Calculated properties

At the DFT-r2SCAN level, BaAgNaSe₂ (Cmme) (at the lattice parameters of BaAgCuSe₂) shows a hole mass (harmonic mean over directions) of 0.577 m_e, a shear modulus (Hill average) of 21.52 GPa, a Young's modulus (Hill average) of 57.44 GPa, a Poisson's ratio (Hill average) of 0.335 and a longitudinal speed of sound in a polycrystal of 3.869 km/s.
According to r2SCAN+rVV10, KMgBiI₆ (P312) (+1.5% biaxial strain parallel to (0001)) (remark: doubtful) has a hole mass (harmonic mean over directions) of 1.882 m_e.
According to DFT-r2SCAN, ordered Cd₀.₅Zn₀.₅Te (P-4m2) (uniaxial strain ∥ [110]: +3%, transverse dimensions constant) has a hole mass (harmonic mean over directions) of 0.217 m_e, a median energy of the optical transitions of 4.528 eV, an energy relative to the unstrained cell of 4.746 meV/atom and a uniaxial stress, positive in tension of 1.724 GPa.
According to DFT-PBEsol, CsRb₂ReO₄ (I-4) has a hole mass (harmonic mean over directions) of 3.353 m_e.
At the r2SCAN+rVV10 level, CI2Se4 (Pna21) (remark: doubtful: it relaxed to a cell whose proportions differ from the given one's by over 8%) shows a hole mass (harmonic mean over directions) of 2.057 m_e.
At the WC level, Zn7Se6Te (R3m) shows a hole mass (harmonic mean over directions) of 0.282 m_e.
According to HSE12s, Na₃VSSe₃ (R3m) (remark: doubtful) has a hole mass (harmonic mean over directions) of 4.028 m_e.
At the r2SCAN+D3(BJ) level, carbon dioxide phase III shows a hole mass (harmonic mean over directions) of 2.705 m_e.
At the DFT-r2SCAN level, Pb₂Zn₃Te₅ (R3m) (P = 3 GPa) shows a hole mass (harmonic mean over directions) of 0.372 m_e.
According to DFT (LDA), TeOI₂ (Pmmn) has a hole mass (harmonic mean over directions) of 1.077 m_e.
According to DFT (LDA), BrI (Cmcm) (-1% biaxial strain parallel to (001)) (remark: doubtful) has a hole mass (harmonic mean over directions) of 1.625 m_e.
At the DFT-PBEsol level, ZnCdHg₄Se₂Te₄ (C2) (remark: doubtful: it relaxed to a cell whose proportions differ from the given one's by over 8%) shows a hole mass (harmonic mean over directions) of 0.508 m_e.
According to optPBE-vdW, YCoZn₄ (F-43m) (P = 10 GPa) (remark: doubtful: the gap is so narrow that the bands may be inverted) has a hole mass (harmonic mean over directions) of 0.178 m_e.
At the r2SCAN+rVV10 level, wurtzite magnesium telluride (P6₃mc) (sheared by +3.6% between the [1-100] and [11-20] axes) shows a hole mass (harmonic mean over directions) of 0.581 m_e, an energy relative to the unstrained cell of 1.691 meV/atom and a shear stress of 0.443 GPa.
At the r2SCAN+rVV10 level, Pb2H2Cl4 (P21/c) shows a hole mass (harmonic mean over directions) of 1.217 m_e.
At the DFT (LDA) level, Ga4Al3As7 (R3) (at 6 GPa) (remark: doubtful: the result may owe much to the strain of another method's geometry) shows a hole mass (harmonic mean over directions) of 0.175 m_e.
According to r2SCAN-L, RbYIn2I6 (R3) has a hole mass (harmonic mean over directions) of 0.969 m_e.
At the DFT-PBEsol level, Pb₃Cd₂S₃Te₂ (R3m) (uniaxial [1-100] strain of -1.5%) shows a hole mass (harmonic mean over directions) of 0.420 m_e, an energy relative to the unstrained cell of 0.992 meV/atom and a uniaxial stress, positive in tension of -0.775 GPa.
At the MVS level, titanite-type CaGe₂O₅ (C2/c) (P = 4 GPa) shows a hole mass (harmonic mean over directions) of 2.627 m_e.
At the r2SCAN-L level, ordered GeS₀.₂₅Se₀.₅Te₀.₂₅ (R3m) shows a hole mass (harmonic mean over directions) of 0.475 m_e.
At the r2SCAN+D3(BJ)-ATM level, C₆H₆I₂N₂O (P-1) (remark: doubtful) shows a hole mass (harmonic mean over directions) of 4.312 m_e.
According to mBJ, Ag3NbO4 (I-42m) (remark: doubtful) has a hole mass (harmonic mean over directions) of 2.326 m_e.
At the TASK level, ScGe₂SbTe₅ (P3m1) (P = 2 GPa) (remark: doubtful: the gap is so narrow that the bands may be inverted) shows a hole mass (harmonic mean over directions) of 0.039 m_e.
At the vdW-DF-C09 level, Sn2Mg2SeTe3 (P3m1) (remark: doubtful: the gap is so narrow that the bands may be inverted) shows a hole mass (harmonic mean over directions) of 0.495 m_e.
At the DFT-PBEsol level, BaCdO₂ (P3₁21) (remark: doubtful) shows a hole mass (harmonic mean over directions) of 4.638 m_e.
According to DFT-PBEsol, GaBN₂ (P3m1) has a hole mass (harmonic mean over directions) of 0.710 m_e, a shear modulus (Hill average) of 138.1 GPa, a Young's modulus (Hill average) of 349.0 GPa, an elastic constant C11 of 399.7 GPa and an elastic constant C12 of 163.9 GPa.
At the DFT-PBEsol level, SrBiF₅ (Immm) shows a hole mass (harmonic mean over directions) of 0.637 m_e.
At the r2SCAN+rVV10 level, GeAs₄S₇ (P-3m1) shows a hole mass (harmonic mean over directions) of 0.496 m_e.
At the DFT (LDA) level, HgClI (P2₁/m) shows a hole mass (harmonic mean over directions) of 1.080 m_e.
At the DFT-r2SCAN level, GaY3N4 (C2/m) shows a hole mass (harmonic mean over directions) of 0.520 m_e.
At the rev-vdW-DF2 level, C2N2 (Pbca) (at 1 GPa) shows a hole mass (harmonic mean over directions) of 2.803 m_e.
At the DFT-r2SCAN level, Ag3InAl2Se6 (I212121) shows a hole mass (harmonic mean over directions) of 0.404 m_e and an energy relative to the I-4 order of 0.689 meV/atom.